Calculated properties

Si-Br cleavage in Si(SiH3)3-Br by F⁻ (halogen-etched Si cluster model, aqueous), no extra explicit H2O, [etchant] = 1 M, direct route, no adduct; PBE0-D3(BJ)/SMD//B3LYP-D4 (remark: this method missed its lab check; no saddle was found, so a constrained structure stands in for it; with so few waters the separated reactants lie too high, so the etchant seems too reactive); ΔG‡ relative to separated reactants (Si-F forming, Si-Br breaking, 25 °C): 22.9 kJ/mol